DFT results

According to transition-state theory on r²SCAN+rVV10, the reaction Hf(NMe2)4 → Hf(NMe2)3* + NMe2* (Hf(NMe2)4 = tetrakis(dimethylamido)hafnium) at a full inhibitor layer of butanethiol (bound by BuSH → C4H9S* + H*; 5.1 per nm²) on clean (001) surface of C54-type TiSi$_{2}$ (1.57 nm² cell, gas at 10 Pa) (remark: not checked against measurements; a surface atom is drawn up, over an unknown barrier; from a constrained structure, not a true saddle; includes a rearrangement of the surface; other bonds change too; the final products' energy is unknown; the inhibitors move aside, over an unknown barrier; the slab has a lower form; with estimated vibrations) has a lg(r$_{net}$ / s⁻¹) per site, competing pathways excluded, T = 150 °C of -45.1, a lg(r$_{net}$ / s⁻¹) per site, competing pathways excluded, T = 250 °C of -37.9 and a lg(r$_{net}$ / s⁻¹) per site, competing pathways excluded, T = 350 °C of -32.9. At the r²SCAN+rVV10 level, MoO2Cl2 adsorbed on fluorinated rutile TiO2(110), with 5.2 terminal F and 5.2 bridging F per nm² (coverage 0.87 per nm², intact) (remark: the surface is metastable, as it has a lower form) shows a surface deformation energy of 2.11 eV, an adsorbate deformation energy of 1.34 eV, an E$_{int}$ between the deformed adsorbate and surface of -4.06 eV, a nonlocal correlation contribution to the adsorption energy (dispersion) of -0.43 eV, a change in zero-point energy upon adsorption of 0.05 eV and a maximum adsorbate vibrational wavenumber (harmonic approximation) of 1045 cm⁻¹. According to r2SCAN, an In atom (bonded to 5 O at 2.06 to 2.22 Å) in InGaZnO$_{4}$ (amorphous) (defect-free, quenched sample 2) (remark: such values missed their lab check, which had only other elements; a learned potential made the glass) has a nuclear quadrupole interaction constant C_Q(¹¹⁵In) of -164 MHz and an EFG asymmetry parameter η of 0.72. At the r²SCAN+rVV10 level, rock salt Al0.67Sc0.33N with Ga on 16.7% of the cation sites (stress-free, one quasi-random Al24Sc16Ga8N48 cell) shows an effective coordination number of Al of 5.9, a mean bond length around Al of 2.072 Å, an effective coordination number of Sc of 5.9, a mean bond length around Sc of 2.170 Å, an effective coordination number of Ga of 5.8 and a mean bond length around Ga of 2.117 Å. According to B2GP-PLYP-D3(BJ)//ωB97X-D3(BJ), the gas-phase electron-impact dissociative ionization AlH$_{2}$Cl + e⁻ → Cl⁺ + AlH$_{2}$ + 2e⁻ (remark: not checked against measurements) has a minimum energy thermochemically required for the reaction at 0 K of 17.97 eV. At the rev-vdW-DF2 level, the elementary step N$_{2}$H$_{4}$* + O* → NH$_{2}$NH* + OH* on Mo(110) (remark: not checked against measurements) shows a surface reaction energy ΔE, each adsorbate in its own cell of -0.13 eV. At the HSE06 level, a vacancy of Mg next to interstitial H in MgO (space group Fm-3m) (charge +1, spin 1, about Cs symmetry, nucleus: O with 6 Mg at 2.08 to 2.14 Å, 2.94 Å from the atom with the most spin, mean of 4 alike) (remark: HSE06, which gave the structure, may spread the hole too far) shows a ¹⁷O principal hyperfine coupling constant (smallest in magnitude) of 1.55 MHz, an intermediate-magnitude principal value of the ¹⁷O hyperfine tensor of 1.58 MHz, a ¹⁷O A-tensor eigenvalue of largest magnitude of -6.12 MHz and a core spin-polarisation contribution to A$_{iso}$(¹⁷O) of 2.04 MHz. At the transition-state theory on ωB97M-V//r²SCAN+rVV10 level, the reaction N-H* + Ru(EtCp)(NC4H4) → N-Ru(EtCp)* + pyrrole (Ru(EtCp)(NC4H4) = (ethylcyclopentadienyl)(pyrrolyl)ruthenium) at a full inhibitor layer of acetic acid (bound by AcOH + NH2* → C2H3O2* + NH3; 4.3 per nm²) on amorphous Si3N4 with 4.3 NH2 and 4.3 NH per nm² (1.16 nm² cell, gas at 10 Pa) (remark: not checked against measurements; its edge-sharing tetrahedra may be unusually reactive; one patch of a glass that a learned potential made; the slab has a lower form; with estimated vibrations) shows a lg(r$_{net}$ / s⁻¹) per site, competing pathways excluded, T = 150 °C of -20.4, a lg(r$_{net}$ / s⁻¹) per site, competing pathways excluded, T = 250 °C of -16.1 and a lg(r$_{net}$ / s⁻¹) per site, competing pathways excluded, T = 350 °C of -13.7. At the r²SCAN+rVV10 level, a free-standing (110) film of 12 cation layers cut from tetragonal (P42/nmc) HfO2 (indexed on a 3.6 × 3.6 × 5.2 Å cell, bare) (remark: not checked against measurements; it may have no barrier to the lower form; only metastable) shows an effective coordination number (ECN) in cation layer 1 from the surface, top and bottom averaged of 4.8, an effective coordination number (ECN) in cation layer 2 from the surface, top and bottom averaged of 6.1, an effective coordination number (ECN) in cation layer 3 from the surface, top and bottom averaged of 6.7, an effective coordination number (ECN) in cation layer 4 from the surface, top and bottom averaged of 6.8, an effective coordination number (ECN) in cation layer 5 from the surface, top and bottom averaged of 6.8 and an effective coordination number (ECN) in cation layer 6 from the surface, top and bottom averaged of 6.8. At the rev-vdW-DF2//r²SCAN+rVV10 level, the reaction O-H* + Ru(PhEt)(Et-chd) → O-Ru(Et-chd)(PhEt·H)* (Ru(PhEt)(Et-chd) = (1-ethyl-1,4-cyclohexadiene)(ethylbenzene)ruthenium) on native oxide of tungsten, modeled as amorphous WO$_{3}$ with 4.1 OH per nm² (1.46 nm² cell) (remark: not checked against measurements; one patch of a glass that a learned potential made; the path runs on past a lower product) shows a reaction energy with the products still adsorbed, referenced to the separated reactants of -1.00 eV. According to a collision-limit estimate on PBE0-D3(BJ) with Lindemann falloff, the gas-phase reaction Ni(EtCp)2 → Ni(cyclo[C(CH2)CHCHCHCH])(EtCp) + CH3 (remark: not checked against measurements) has an upper-limit log10 k (k in s⁻¹) at 300 °C with 100 Pa of N$_{2}$ as bath gas of -8.0. According to r²SCAN ΔSCF on r²SCAN+rVV10 geometries, a C atom (bonded to 3 H and C) of intact adsorbed (1,3-cyclohexadiene)(methylcyclopentadienyl)iridium on Ir(111), with a quarter layer of O in fcc hollows (2×2) (coverage 0.98 per nm²) (remark: its lab check passed, but had no case like this; the hole is probably overscreened in this small cell) has an E$_{B}$(C 1s) (E$_{F}$ = 0, calibrated to one experimental line) of 286.04 eV. According to RPBE//rev-vdW-DF2, the reaction AlH2* → AlH* + H* on Al/Ir-terminated IrAl(110) (remark: a bond is so stretched that an adsorbate may be little more than its pieces) has an activation energy from the adsorbed reactant of 0.17 eV. At the ωB97M-V/C-PCM//B3LYP-D4 level, the aqueous cleavage of the B-O bond of B(OH)2-OPO(OH)2 (a cluster model of borophosphosilicate glass) by water (helped by H3PO4) (3 further explicit waters, etchant at 1 mol/L, associative path) (remark: this method missed its lab check; in ωB97M-V/SMD it lies below a neighboring minimum, so is no barrier from that side) shows a G$_{rel}$ of the 2nd TS (H transfer, 25 °C, reference: reactants at infinite separation) of 2.9 kJ mol⁻¹. At the LAK on r²SCAN geometries level, an O atom (bonded to 3 Ga; to 4 Ga without the defect; 2.96 Å from the defect) at interstitial H (charge +1; as a hydroxyl; nearest metals Ga at 2.5 Å, Ga at 2.6 Å, In at 2.7 Å, Ga at 2.7 Å and In at 2.9 Å) in amorphous In-Ga-O with In:Ga = 1:2 (remark: such values missed their lab check; a learned potential made the glass; includes a lasting rearrangement of the glass) shows a ¹⁷O quadrupolar coupling constant C_Q of 3.99 MHz. According to PBE0-D3(BJ)/SMD//B3LYP-D4 with 12 explicit outer waters, the ligand substitution [Co(H$_{2}$O)$_{6}$]²⁺ + H$_{2}$PO$_{2}$⁻ ⇄ [Co(H$_{2}$PO$_{2}$)(H$_{2}$O)$_{5}$]⁺ + H$_{2}$O in aqueous medium (ligand, in any protonation state: hypophosphite) (remark: the same calculation in ωB97M-V/SMD missed its lab check; the method's mean absolute error on like measurements is 2.2 log units) has a lg K for complex formation at 25 °C of 4.0. According to ωB97M-V/C-PCM//B3LYP-D4, Ge–Si oxidation by H$_{2}$O$_{2}$(aq) in SiGe modeled as the Ge(SiH$_{3}$)$_{2}$(OH)-SiH$_{3}$ cluster (3 further explicit waters, etchant at 1 mol/L, multistep oxidation) (remark: this method missed its lab check) has a relative Gibbs energy of the post-reaction complex (25 °C, separated reactants as zero) of -426.3 kJ mol⁻¹. At the r²SCAN+rVV10//PBE0-D3(BJ) level, the gas-phase reaction Ni(acac)2 → Ni(CH3C(O)CHCO)(acac) + CH3 (acac: acetylacetonate) (remark: not checked against measurements; a ground state's spin is unsure) shows a molar enthalpy of reaction at 298 K of 280.7 kJ mol⁻¹. At the RPBE//rev-vdW-DF2 level, the reaction CCN* → C2* + N* on Si-terminated PtSi(011) (axes b < a < c) (remark: the surface itself rearranges) shows an activation energy from the adsorbed reactant of 3.48 eV. At the ωB97M-V without VV10//ωB97X-D3(BJ) level, gaseous CoOI2 (name: diiodooxocobalt) (remark: a ground state's spin is unsure) shows a net dipole moment of 1.91 D. At the HSE06 (partly with r²SCAN force constants) + T-matrix and Boltzmann transport level, La on the Al site in sapphire (Al$_{2}$O$_{3}$) (neutral, La relaxed off the site, 1e20 defects/cm³) (remark: the same calculation in r2SCAN missed its lab check) shows a mean phonon relaxation rate due to defect scattering at 2 THz of 2.9 ns⁻¹, a mean phonon relaxation rate due to defect scattering at 3 THz of 51 ns⁻¹, a mean phonon relaxation rate due to defect scattering at 4 THz of 340 ns⁻¹, a mean phonon relaxation rate due to defect scattering at 6 THz of 140 ns⁻¹, a mean phonon relaxation rate due to defect scattering at 8 THz of 160 ns⁻¹ and a mean phonon relaxation rate due to defect scattering at 12 THz of 230 ns⁻¹. At the PBE0-D3(BJ)//ωB97X-D3(BJ) level, the gas-phase ion-pair process e⁻ + In(OH)$_{2}$ → In(OH)⁺ + OH⁻ + e⁻ (remark: not checked against measurements) shows a minimum energy thermochemically required for the reaction at 0 K of 9.11 eV. According to LDA, monoclinic (P21/c) Hf0.5Zr0.5O2 with Ba on 3.12% of the cation sites and compensating vacancies on 1.56% of the O sites (clamped to the polar phase's (111) plane at 0% biaxial strain, in its own lowest orientation, one quasi-random Zr16Hf15BaO63 cell) (remark: not checked against measurements; linear only in small fields) has a mean static dielectric constant at fixed strain of 25.6, a low-frequency clamped dielectric constant normal to the film, long axis at about 55° and twofold axis at about 55° to the normal, normal within its acute angle of 24.4, a smallest principal component of the clamped static dielectric tensor of 17.3, a middle eigenvalue of the static dielectric tensor at fixed strain of 23.6 and a largest eigenvalue of the static dielectric tensor at fixed strain of 35.9. According to r²SCAN+rVV10//rev-vdW-DF2, the reaction O2* → 2 O* on Ru(0001) precovered with 2.0 tmm per nm² (1.02 nm² cell, tmm: trimethylenemethane) (remark: the same calculation in rev-vdW-DF2 missed its lab check on clean surfaces' barriers; no saddle, as the path falls straight to the products; the top lies below the separated reactants or products) has a height of the proposed path's energy maximum above the individually adsorbed products of 3.74 eV. According to r2SCAN, Co_Cu substitution at the (101)[010] STGB in θ-CuAl$_{2}$ (1.08 solute atoms per nm²) (remark: a lower structure of the clean boundary exists) has a nearest-neighbour Co–Al spacing (minimum) of 2.32 Å, a nearest-neighbour Co–Cu spacing (minimum) of 2.42 Å and a change in grain boundary normal expansion with respect to the clean boundary of -0.01 Å. According to LDA, indium-doped wurtzite GaN (8.33% of cation sites) ((0001) film at +3% biaxial strain, one quasi-random Ga44In4N48 cell) (remark: the same calculation in HSE06 missed its lab check) has a computed bandgap energy (counting any defect levels) of 1.5 eV. At the r²SCAN+rVV10 level, NF$_{3}$ on pristine cubic (bixbyite) In$_{2}$O$_{3}$(111) (coverage 0.56 per nm², intact) (remark: not checked against measurements; at best metastable, as a reacted form is lower in r2SCAN+rVV10) shows an adsorption energy, negative when adsorption is favourable of -0.45 eV. At the RPBE ΔSCF on r²SCAN+rVV10 geometries level, a C atom (bonded to 3 H and C; one of 2 alike) of intact adsorbed acetylacetone (enol) on bare TiN(100) (coverage 0.86 per nm²) (remark: not checked against measurements; the hole is probably overscreened in this small cell) shows a core-level C 1s binding-energy shift (relative to C bonded to 3 H and C in gaseous Hacac, 1.49 Å from its heavy neighbour, after adding the adsorbate-free surface's work function) of -3.20 eV. At the scalar-relativistic r²SCAN level, an isolated system of one neutral oxygen atom and one neutral xenon atom (lowest electronic state found, spin-unrestricted) shows an expectation value of S² at a separation of 0.5 Å of 0.00, an expectation value of S² at a separation of 0.6 Å of 0.19, an expectation value of S² at a separation of 0.7 Å of 0.00, an expectation value of S² at a separation of 0.8 Å of 0.00, an expectation value of S² at a separation of 0.9 Å of 0.00 and an expectation value of S² at a separation of 1 Å of 0.00. According to optB88-vdW//rev-vdW-DF2, the reaction RhCp(CO)2* → RhCp(CO)* + CO* on Rh(111) precovered with 5.7 NH per nm² (1.57 nm² cell) (remark: the same calculation in rev-vdW-DF2 missed its lab check on clean surfaces' barriers) has an activation energy from the adsorbed reactant of 0.30 eV, an E$_{a}$,app (from the gas-phase reactant) of -2.19 eV and a transition-state destabilization relative to the clean surface, both energies referenced to the gas (positive = less stable) of 0.94 eV. At the PBEsol ΔSCF on r²SCAN+rVV10 geometries level, a C atom (in C10H9ClHf; bonded to H, 2 C and Hf, and to W of the surface; one of 2 alike) of reacted HfCp2Cl2 (split into C10H9ClHf (on W), H (on W) and Cl (on W)) on clean (110) surface of tungsten (coverage 0.88 per nm²) (remark: not checked against measurements; other products may be lower) shows a core-level C 1s binding-energy shift (relative to C bonded to H, 2 C and Hf in gaseous HfCp2Cl2, after adding the adsorbate-free surface's work function) of -0.86 eV. At the HSE06 level, a vanadium interstitial defect in Si (charge +2, spin 3/2, about Td symmetry, nucleus: Si with 4 Si at 2.35 to 2.36 Å, 4.53 Å from the atom with the most spin, mean of 12 alike) shows a Voronoi atomic spin population ρ of -0.002 electrons, an integrated p spin density inside the atomic PAW sphere of -0.003 electrons and an integrated d spin density inside the atomic PAW sphere of 0.001 electrons.